Calculated properties

Lu4P2S3 (P-6m2, #187)
functional: r2SCAN+rVV10
computed ε(lowest unoccupied) − ε(highest occupied): 0.176 eV

In6P4SbAs (Pm, #6)
functional: DFT (PBEsol)
computed ε(lowest unoccupied) − ε(highest occupied): 0.000 eV

cubic trisodium bismuthide
functional: TPSS
computed ε(lowest unoccupied) − ε(highest occupied): 0.000 eV

Mg2Hg2TeSe3 (R3m, #160), P substitutional on Se (P_Se) (site 2 of 3), substitution level 1/12
functional: DFT (PBEsol)
remark: doubtful: the moment doesn't fit the electron count, so bands are partly filled on this k-mesh
computed ε(lowest unoccupied) − ε(highest occupied): 0.000 eV

InGa3Sb3As (Amm2), neutral Cu interstitial, 32-atom cell
functional: r2SCAN meta-GGA
computed ε(lowest unoccupied) − ε(highest occupied): 0.000 eV

SnSSe (P3m1, #156), N substitutional on S (N_S) (site 1 of 2), substitution level 1/8
functional: HSE06 hybrid DFT
computed ε(lowest unoccupied) − ε(highest occupied): 0.666 eV
M_tot per cell: 1 μB
highest spin magnetic moment among all atomic sites: 0.591 μB

WMoSe4 (P-6m2, #187), Sb substitutional on W (Sb_W), substitution level 1/4
functional: HSE06 hybrid DFT
remark: doubtful: the step to a band edge, which was taken from another method's bands, may not hold here
computed ε(lowest unoccupied) − ε(highest occupied): 0.000 eV

HfSn3O8 (Pmmm, #47), Fe substitutional on Sn (Fe_Sn) (site 2 of 3), substitution level 1/6
functional: r2SCAN meta-GGA
remark: doubtful: the moment doesn't fit the electron count, so bands are partly filled on this k-mesh
computed ε(lowest unoccupied) − ε(highest occupied): 0.000 eV